Calculated properties

HSE06 run on AgAl2B6 in P6/mmm, hexagonal finished: volume = 9 Å³ per atom
vdW-DF3-opt1 run on KAlSbH in R3m, rhombohedral finished: volume = 25 Å³ per atom